Calculated properties

crystal, case, functional, remark, harmonic wavenumber [cm-1]
otherwise H-passivated Si(001)-(2×1) surface, "band of the bend of SiH bonded to Cl and two Si (mixed with the wag of SiH2 bonded to two Si; the lower in wavenumber of 2 such; one mode per cell) at the reacting site before the step Cl* + H* → HCl(g) (with one atom from each of two neighbouring top atoms that aren't dimerised (SiH-Cl and SiH-H); each site atom also has an outer H), cell covering 2.4 square nanometres", rev-vdW-DF2, -, 619
α-cristobalite SiO2(101) with 4.9 single silanols per nm², "gain peak (mostly the torsion of OH bonded to Si) in the infrared difference spectrum (after less before, reacting groups only, field normal to the surface, 20 cm-1 line width) of the step O-H* + SiMe2(NMe2)2 → O-SiMe2(NMe2)* + HNMe2, 1.6 nm² cell", r²SCAN+rVV10, such values missed their lab check in r2SCAN+rVV10; the product may have lower forms, 1066